DFT results

HSE06 run on GaAs, O_As–B_Ga, charge 0, spin 1/2, about C3v symmetry, nucleus: As with 1 B at 2.06 Å and 3 Ga at 2.47 to 2.49 Å, 2.06 Å from the atom with the most spin, mean of 3 alike (remark: this charge is never the stable one; the isotropic part lacks core polarization; in a test radical the isotropic part was over 25% off the all-electron value) finished: A_iso(⁷⁵As) = -37.8 MHz, ⁷⁵As dipolar hyperfine coupling A_dip (A∥ = A_iso + 2A_dip) = 4.14 MHz